Computed values

LuNaO2 (C2/c)
functional: r2SCAN+rVV10
magnetic moment per atom: 0.0 μ_B/atom

BiCsO2 (C2/c)
functional: r2SCANh
magnetic moment per atom: 0.0 μ_B/atom

MgN2Si (Pmc21)
functional: r2SCANh
magnetic moment per atom: 0.0 μ_B/atom

NaTlFe2O6 (Pmn21)
functional: r2SCAN+U
magnetic moment per atom: 0.8 μ_B/atom

AlNiRh3Si3 (R3)
functional: r²SCAN
magnetic moment per atom: 0.0 μ_B/atom

Gd(OH)2Cl·H2O (P21/m)
functional: r2SCAN+rVV10
magnetic moment per atom: 0.0 μ_B/atom

AgBiHf2O6 (Pmn21)
functional: r²SCAN
magnetic moment per atom: 0.0 μ_B/atom

Cr3O4 (Immm)
functional: r²SCAN
magnetic moment per atom: 0.0 μ_B/atom

Al3Fe5O12 (P1)
functional: GGA-PBE
magnetic moment per atom: 0.8 μ_B/atom

AuCs3Se (R3c)
functional: r2SCAN+rVV10
magnetic moment per atom: 0.0 μ_B/atom

F12LaSb3 (R3m)
functional: r2SCAN+D3
magnetic moment per atom: 0.0 μ_B/atom

Br6Cs2CuMn (Cmc21)
functional: r2SCAN+U+rVV10
magnetic moment per atom: 0.4 μ_B/atom